TaN in P-6m2, WC-type structure, in hydrostatic tension | DFT (r2SCAN) (remark: past the first instability in r2SCAN) | hydrostatic tensile stress at a mean linear strain of 12% 58.1 GPa | hydrostatic tensile stress at a mean linear strain of 14% 59.5 GPa | hydrostatic tensile stress at a mean linear strain of 16% 59.8 GPa | hydrostatic tensile stress at a mean linear strain of 18% 59.2 GPa | hydrostatic tensile stress at a mean linear strain of 20% 57.9 GPa
Ru in P63/mmc, in hydrostatic tension | RPBE (remark: past the first instability in r2SCAN) | hydrostatic tensile stress at a mean linear strain of 10% 40.9 GPa | hydrostatic tensile stress at a mean linear strain of 12% 42.2 GPa | hydrostatic tensile stress at a mean linear strain of 14% 42.4 GPa | hydrostatic tensile stress at a mean linear strain of 16% 41.8 GPa | hydrostatic tensile stress at a mean linear strain of 18% 40.5 GPa
cubic Si in Fd-3m, hydrostatic tensile loading | RPBE | hydrostatic tensile stress at a mean linear strain of 0.8% 1.93 GPa | hydrostatic tensile stress at a mean linear strain of 2% 4.44 GPa | hydrostatic tensile stress at a mean linear strain of 4% 7.71 GPa | hydrostatic tensile stress at a mean linear strain of 6% 10.0 GPa | hydrostatic tensile stress at a mean linear strain of 8% 11.6 GPa | hydrostatic tensile stress at a mean linear strain of 10% 12.6 GPa